We ran SG4 on the (110) surface of TaRh4Al5 [P4/mmm] (6.2 Å film) (remark: doubtful: it includes the strain energy of another functional's geometry) and found that its γ_surf is 2.28 J/m^2. We ran PET-MAD-S 1.6 (machine-learned potential) on the (100) surface of Na2AgCl3 [I4/mmm] (7.8 Å film) and found that its γ_surf is 0.37 J/m^2. When the Fe2Ir(001) surface [Cmcm, No. 63] (t_film = 4.0 Å) is calculated with SevenNet-0 (machine-learned potential) (remark: not the ground state), the γ_surf is 1.73 J/m^2. When the (110) surface of NbNi4Al5 [P4/mmm] (8.1 Å film) is calculated with PBEsol, the γ_surf is 1.90 J/m^2.